When copper-site zinc (ZnCu) (site 1 of 3) in Cu₅In [Cmmm, No. 65] (1 in every 30 substituted) is calculated with DFT (r2SCAN), the substitution energy is 0.0 eV.